DFT results

When CdO (space group Fm-3m) is calculated with DFT (PBEsol), the DOS near EF (about ±0.2 eV) is 0.250 states/eV per atom and the average Fermi velocity is 2.271 10⁵ m/s.